According to transition-state theory on optB88-vdW//r2SCAN+rVV10, the reaction Ru(EtCp)2 → Ru(EtCp)* + EtCp* (Ru(EtCp)2 = bis(ethylcyclopentadienyl)ruthenium) at a full inhibitor layer of acetic acid (bound by AcOH → C2H3O2* + ½ H2; 6.7 per nm²), less one molecule per cell, on pristine Cu(111) (at a gas pressure of 10 Pa, in a 1.48 nm² simulation cell) (remark: not checked against measurements; a product has no bond to the surface, and might desorb; an unconfirmed saddle; the inhibitors move aside, over an unknown barrier; the product can fall back, so it assumes a further step that takes 1 s; with estimated vibrations) has a log10 of the site-normalised net rate (s⁻¹) at 150 °C, parallel reactions not considered of -31.7, a log10 of the site-normalised net rate (s⁻¹) at 250 °C, parallel reactions not considered of -27.0 and a log10 of the site-normalised net rate (s⁻¹) at 350 °C, parallel reactions not considered of -24.7. According to r2SCAN+rVV10, the reaction Cl* → Cl(g) (desorption of a radical) at a surface Si atom at a step's edge on otherwise hydrogen-terminated 4H-SiC(000-1) surface with steps one bilayer high (H* on an Si next to the site, 2.62 nm² cell) (remark: not checked against measurements) has a reaction energy for desorption of 4.85 eV. At the HSE06 on r2SCAN+rVV10 geometries level, calcium- and oxygen-doped cubic rocksalt AlN (8.33% of cation sites and 8.33% of anion sites, respectively) (zero external stress, random alloy modelled by one Al44Ca4N44O4 SQS) (remark: the same calculation in r2SCAN+rVV10 missed its lab check) shows a ΔE relative to wurtzite of 310.9 meV per formula unit. According to LAK on r2SCAN geometries, an O atom (neighbours Ga at 1.86 Å (which has 4 O), Zn at 1.91 Å (3 O), Ga at 2.05 Å (5 O); 2.7 Å from the defect) at interstitial H (charge 0; as H on metal; nearest metals Zn at 1.6 Å, Ga at 3.5 Å, Ga at 4.1 Å, Ga at 4.2 Å and In at 4.4 Å) in low-density amorphous structure of InGaZnO4 at 4.75 grams per cubic centimetre (remark: a learned potential made the glass; this form is never the stable one in HSE06) has a ¹⁷O isotropic hfcc of -55.0 MHz, a smallest-magnitude principal value of the ¹⁷O hyperfine tensor of -29.0 MHz, an intermediate-magnitude principal component of the oxygen-17 hyperfine interaction of -30.0 MHz and a largest-magnitude ¹⁷O A-tensor principal component of -105 MHz. At the HSE06-D3(BJ) on r2SCAN+rVV10 geometries level, an antiparallel bilayer of SnS2 on ZrS2 in AbC CbA stacking (stacking sequence read from the bottom up, capital letters denote anions, lattice-matched by strain) (remark: not checked against measurements) shows a Δφ (electrostatic potential in vacuum, above minus below) of 63.5 mV. According to r2SCAN, interfacial Fe in the Cu(111)/Si3N4(0001) coincidence interface (beta polymorph of Si3N4) (preferred interstitial site, one solute in every 0.50 nm², 9:1 surface cells coincident, 0° twist, Si3N4 lattice strained by -0.3% and -0.3%) (remark: not checked against measurements; an idealized interface, with no sites tried inside the Si3N4) has a solute binding energy relative to a substitutional site in bulk Cu, negative if bound of 0.35 eV. According to r2SCAN+rVV10, the reaction Mo(PhEt)2 → C16H19Mo* + H* (by C-H scission, on the surface's metal atoms; Mo(PhEt)2 = bis(ethylbenzene)molybdenum) at a full inhibitor layer of bis(dimethylamino)dimethylsilane (bound by SiMe2(NMe2)2 → SiC4H12N* + C2H6N*; 1.1 per nm²) on pristine TiN(100) (supercell area of 1.78 nm²) (remark: not checked against measurements; a structure isn't fully relaxed) has an apparent activation energy relative to the separated reactants of 1.05 eV, an inhibitor-induced shift in transition-state energy (inhibited minus uninhibited surface, each at its best site) of 1.12 eV and a reaction energy from the separated reactants to the adsorbed products of 0.97 eV. According to DD-r2SCAN, Tc on the Ga site in beta-Ga₂O₃ (#12) (6-fold O-coordinated Ga site, mean distance 2.00 Å, total magnetic moment 1 μB for q = +3 and 2 μB for q = +2, metastable configuration for q = +3) (remark: the host also self-traps holes; such barriers missed their lab check, and real ones can be far lower) has a classical hole-capture energy barrier from the crossing of the configuration-coordinate curves, initial charge +2 of 0.04 eV and a Marcus activation energy for hole capture by the defect in charge state +2 of 0.05 eV. At the RPBE//rev-vdW-DF2 level, the reaction MoO2(HBr)(NH2)Br* → MoO2(NH2)Br* + HBr* on Mo/N-terminated β-Mo2N(001) (remark: this method puts whole depositions too far uphill) shows an energy change of the surface reaction, each species adsorbed on its own of -0.07 eV. According to r2SCAN, substitutional arsenic on the silicon site (AsSi) in β-Si3N4 (P63/m) (net charge -1, off-centre As in the optimised geometry, akin to an interstitial with an adjacent vacancy) has an As displacement from the ideal lattice site of 1.52 Å. At the r2SCAN level, a copper interstitial (Cu_{i}) in Ta4N5 (I4/m) (remark: not checked against measurements) shows a heat of solution of Cu from bulk copper of 2.53 eV. At the HISS level, O_i defect in amorphous In-Ga-Zn oxide, cation ratio In:Ga:Zn = 1:3:6 (at a site where it rests at charge 0 as a peroxide ion, with O bonded to Ga at 1.94 Å, Ga at 1.97 Å, Zn at 2.35 Å, and O bonded to Zn at 2.06 Å, Zn at 2.32 Å, Zn at 2.49 Å) (remark: a learned potential made the glass; not checked against measurements, and a related check on crystals missed; one site in one model) shows a (2−/0) charge transition level below the CBM of 1.78 eV and a (2−/0) charge transition level above the VBM of 1.45 eV. According to r2SCAN, an iridium interstitial (Ir_{i}) in wurtzite GaN (P63mc) (ground-state structure at each charge state q) (remark: not checked against measurements) has a lowest principal elastic dipole moment at charge 0 (positive sign: defect expands the lattice) of 23.6 eV, a middle principal value of the elastic dipole tensor Pij at q = 0 (positive = expands the crystal) of 27.8 eV and a highest principal component of the elastic dipole tensor, P_max (charge state 0, positive for expansion of the host) of 34.2 eV. According to optB88-vdW//rev-vdW-DF2, the reaction Al(N(CH3)2)(iPr-amd)* → Al(N(CH3)2)* + iPr-amd* on Al-terminated θ-CuAl2(001) (iPr-amd: N,N'-diisopropylacetamidinate) (remark: the same calculation in rev-vdW-DF2 missed its lab check; the surface itself rearranges; only an estimate, as no saddle converged) has an activation energy from the adsorbed reactant of 1.16 eV. At the r2SCAN level, interstitial H near the interface of SiO2 on Si(001) (model 2) (0.4 Å into the Si from interface 2, bonded to 2 Si at charge +1, bonded to 1 Si at charge -1) (remark: one site in one model; its depth differs with its charge; the same calculation in HSE06 missed its lab check) shows a trap energy ET − EV for the +1/-1 transition, referenced to the Si valence band of 0.57 eV. According to r2SCAN+rVV10, HfCp(NMe2)3 adsorbed on a free sheet of graphene (coverage 0.77 per nm², intact) has a Bader charge on the adsorbate (net, positive for electron loss) of 0.01 e and a ΔΦ_ads of -0.13 eV.